Compound & System & Method & Mean basal-plane Born effective charge of Zn (⊥ c) [e] & Z*$_{33}$(Zn), mean, with axis 3 along c [e] & Mean basal-plane Born effective charge of Al (⊥ c) [e] & Z*$_{33}$(Al), mean, with axis 3 along c [e] & Mean basal-plane Born effective charge of O (⊥ c) [e] & Z*$_{33}$(O), mean, with axis 3 along c [e] \\
\hline
wurtzite ZnO doped with Al (4.17% of cation sites), charge-compensated by cation vacancies (2.08% of cation sites) & no applied stress, one SQS realization with cell contents Zn$_{45}$Al$_2$O$_{48}$ & r2SCAN+rVV10 & 2.07 & 2.13 & 2.61 & 2.76 & -2.05 & -2.11 \\